Crystal & Case & Method & Remark & EB(Ir 4f7/2) (EF = 0, calibrated to one experimental line) [eV] & Ir 4f7/2 binding energy shift relative to the substrate peak [eV] \\
\hline
adsorbate-free Ir (111) facet & surface Ir atom (bonded to H and 9 Ir; level with the adsorbate-free surface's top heavy atom; one of 2 alike) beside reacted PH3 (split into PH2 (on Ir) and H (on Ir)), surface concentration Γ = 0.98 nm⁻² & RPBE ΔSCF on r2SCAN+rVV10 geometries & its lab check passed, but had no case like this; other products may be lower & 60.31 & -0.50 \\